{"formula": "GaAs", "case": "Sc_Ga, neutral charge state", "xc": "HSE06", "remark": "from a small supercell, whose images affect the defect strongly", "onsite force constant Φii of the scandium atom along any direction [eV/Å²]": 10.3}
{"formula": "S-doped Rh Σ5 (310)[001] symmetric tilt grain boundary (fcc)", "case": "solute replacing Rh at 0.6 Å from the GB plane, coverage of 1 atom per 0.91 nm²", "xc": "r2SCAN", "remark": "this method missed its lab check", "solute binding energy relative to a substitutional site in bulk Rh, negative if bound [eV]": -1.43}
{"formula": "ZnO", "case": "N_O–F_O pair, charge +1, spin 1/2, about Cs symmetry, nucleus: O with 4 Zn at 1.93 to 1.98 Å, 3.21 Å from the atom with the most spin, mean of 2 alike", "xc": "r2SCAN on HSE06 geometries", "oxygen-17 quadrupole coupling constant (QCC) [MHz]": -0.55, "integrated spin magnetization in the atom's Voronoi volume [electrons]": 0.011}
{"formula": "free-standing monolayer 2H-MoS2 with Cl replacing S next to a vacancy of S in the opposite S plane", "xc": "HSE06", "remark": "not checked against measurements", "neutral formation energy from Cl2 gas and α-S [eV]": 3.57}